SCAN predicts that a lutetium atom occupying an yttrium lattice site in tetragonal Y2IrPdC (P4/mmm) (substituted fraction x = 1/12) has a density of states N(E) averaged over approximately EF ± 0.4 eV of 0.389 states/eV per atom.

HSE06 predicts that a neutral Sn vacancy in a sheet of SnPtO4 (36-atom cell) has a computed E_gap (HOMO-LUMO) of 1.303 eV.

PBEsol predicts that an indium atom occupying a platinum lattice site in cubic Li2PtH6 (Fm-3m) (substituted fraction x = 1/8) has an energy of substitution of 5.85 eV.

PBEsol gives trigonal SrCu2Se2 (P-3m1) a computed Eg^dir of 0.476 eV.